Computed values

Task: estimate the PBEsol ΔSCF on r2SCAN+rVV10 geometries result for a surface O atom (bonded to 5 La; 3.3 Å below the adsorbate-free surface's top heavy atom) beside the adsorbed product of the step O-Zr(NEtMe)3* + H2O → O-Zr(NEtMe)2(OH)* + HNEtMe (earlier: Zr(NEtMe)4 binds at O-H and loses NEtMe as HNEtMe) on hydroxylated hexagonal La2O3(0001), with 10.0 OH per nm² (coverage 0.83 per nm²) (remark: its lab check passed, but had no case like this; one of several forms of this termination; the surface is metastable, as it has a lower form; the substrate's O line converged slowly; the product may have lower forms; a little less sure, as it converged slowly).
Answer: ΔBE(O 1s) vs. the substrate peak -0.44 eV